DFT results

## 4H-SiC, complex of fluorine replacing carbon and vanadium replacing silicon, 4H polytype, charge +3, spin 1/2, on the quasi-cubic site of C and the quasi-cubic site of Si, about C1 symmetry, nucleus: V with 4 C at 1.89 to 2.18 Å and 3 Si at 2.56 to 2.62 Å, part of the defect and with the most spin
DD-PBE0 on HSE06 geometries results
remark: not checked against measurements
quadrupole coupling eQVzz/h of ⁵¹V: -10.2 MHz